DFT results

Crystal  Case  Theory  Remark  Electric quadrupole coupling constant C_Q of the O-17 nucleus [MHz]
a-InGaZnO4  O atom (bonded to 4 In; 3.46 Å from the defect) at an O vacancy holding one H (charge -1; as H on metal; the missing O was bonded to 1 In, 1 Ga and 2 Zn; nearest metals Ga at 2.0 Å, In at 2.1 Å, Zn at 2.3 Å, Zn at 2.4 Å and In at 3.6 Å)  HSE06 on r2SCAN geometries  such values missed their lab check; a learned potential made the glass; it may ionize in a larger cell; metals trap two of the electrons, and in HSE06 such forms are almost never as stable as charge +1; the sign means little, as η is near 1  1.86